YAgSe2 [P2/m, No. 10]
functional: PET-OMat-S (machine-learned potential)
formation energy: -1.2 eV/atom

LaRhZnGe2 [I-4m2, No. 119]
functional: PBEsol
remark: without LO-TO splitting
highest optical phonon frequency at Γ: 220 cm^-1

Al2Ir [C2/m, No. 12]
functional: r²SCAN
mean bond length between the Ir site and its 12 nearest neighbours: 2.760 Å

HfZrRuZn [I4/mmm, No. 139]
functional: PET-MAD-S 1.6 (machine-learned potential)
lowest zone-centre optic mode frequency (negative when imaginary): 82.22 cm^-1

Ca2CoNiIn4 [Amm2, No. 38], in the unit cell of Ca2NiAuIn4
functional: r²SCAN
DOS within ~0.2 eV of E_F: 0.490 states/eV per atom
spin polarization near the Fermi level: -18.20 %
maximum atom-resolved spin moment: 1.701 μ_B

YLu3Zr2P6 [Amm2], -0.75% biaxial strain in the (010) plane
functional: SOGGA
computed VBM–CBM gap: 0.0 eV

GaBAs2 [P3m1, No. 156]
functional: SCAN
computed VBM–CBM gap: 0.3 eV

Sr6AsN [C2/m]
functional: r2SCAN+D3(BJ)-ATM
DOS within ~0.2 eV of E_F: 0.756 states/eV per atom

PtNi [R-3m, No. 166]
functional: HSE06
average volume per atom: 14 Å3/atom

CsZnCuSe2 [Cmme]
functional: HSE06
computed VBM–CBM gap: 3.0 eV

CdHg2Zn2Te5 [I-4m2, No. 119]
functional: LDA
remark: doubtful: it includes the strain energy of another functional's geometry
formation energy: -0.2 eV/atom

Pb2AlTaO6 [Fm-3m, No. 225]
functional: MACE-MPA-0 (machine-learned potential)
formation energy: -2.4 eV/atom